crystal  symmetry  system  method  remark  result
pristine Cu(111)  -  surface Cu atom (bonded to 9 Cu, and to Sc of the adsorbate; level with the adsorbate-free surface's top heavy atom) beside intact adsorbed ScCp3, coverage 1.14 × 10¹⁴ cm⁻²  r²SCAN on r²SCAN+rVV10 geometries  partly dissociated, with a bond stretched by over 18%  Bader atomic charge q(Cu) in the electronic ground state -0.19 e; Bader charge on core-ionised Cu, counting the hole's positive charge 0.27 e
copper(I) oxide  Pn3̄m, cubic  pair made of magnesium substituting for copper and sodium substituting for copper (Mg_Cu–Na_Cu), charge +1, atom: Cu with 2 O at 1.98 to 1.99 Å, 1 Cu at 2.37 Å and 1 Na at 2.57 Å, 2.6 Å from the defect  r2SCAN  -  ground-state q_Bader(Cu) 0.46 e; defect-induced change in the Bader charge on copper -0.09 e
pristine Rh(111)  -  Cu atom (in C5H7CuO2; bonded to 2 O, and to 3 Rh of the surface) of the adsorbed product of the step Cu(acac)2 → Cu(acac)* + acac*, coverage 1.01 × 10¹⁴ cm⁻²  r²SCAN on r²SCAN+rVV10 geometries  the product may have lower forms  Bader atomic charge q(Cu) in the electronic ground state 0.58 e; Bader charge on core-ionised Cu, counting the hole's positive charge 1.00 e; Bader electrons gained by the adsorbate upon core-hole creation (overestimates the charge transfer) 0.70